crystal; space group; theory; net magnetic moment [μB per atom]
Fe2GaB2; Cmcm; DFT-r2SCAN; 0.00